Calculated properties

Task: estimate the DFT-r2SCAN result for a (10-11)-oriented Y3Th6N8 surface (P-31m).
Answer: surface energy σ 1.4 J/m²